Calculated properties

At the SCAN level, NaAg4Sb2 [R-3m] shows a density of states within about 0.2 eV of the Fermi level of 0.272 states/eV per atom.